Calculated properties

(111)-oriented silicon in which every top surface atom carries one Br atom, etch step (*Si)3SiBr + H2O(g) + H2O(g) → (*Si)3Si(OH) + HBr(g) + H2O(g) (H2O replacing Br, with a second H2O as the proton's relay), A_cell = 1.15 nm² by HSE06-D3(BJ)//r2SCAN+rVV10 with a CCSD(T) cluster correction (remark: r2SCAN+rVV10 missed its lab check on barriers) -> barrier height ΔE‡ above the adsorbed pre-reaction complex 1.81 eV, energy of the transition state with respect to the infinitely separated reactants 1.36 eV, backward barrier from the surface-bound products 1.77 eV